* amorphous InGaZnO4, O atom (bonded to 3 In and 1 Zn; 2.41 Å from the defect) at interstitial H (charge -1; as H on metal; nearest metals Zn at 1.6 Å, Zn at 1.8 Å, In at 2.7 Å, In at 2.7 Å and Zn at 3.2 Å): LAK on r2SCAN geometries (remark: such values missed their lab check; a learned potential made the glass; usually not the lowest form at this charge; includes a lasting rearrangement of the glass) ¹⁷O quadrupolar coupling constant C_Q 2.80 MHz